Simulation summary

crystal  space group  method  result
tetragonal Ba₂PtO₂  I4/mmm  DD-r2SCANH with spin-orbit coupling  smallest vertical gap relative to the band gap Eg, both from DD-r2SCANH 0.00 eV
monoclinic Na₅V₂F₉  Cm  r2SCAN+U  maximum local moment m_max 2.24 μB; saturation magnetic polarisation Js 0.00 T; energy of the lowest non-ferromagnetic order relative to the ferromagnetic state -52 meV per magnetic atom
MnFeAsO6  P42nm  r2SCAN+U  transport spin polarization for the optimal current direction 0.0 %; largest altermagnetic band splitting 0.00 eV; average AM spin splitting 0.000 eV; stabilization energy of the best altermagnetic state over the best non-altermagnetic state -13.6 meV per magnetic atom
orthorhombic Cs₂PdCl₄  Immm  HSEsol  formation energy per atom -1.53 eV per atom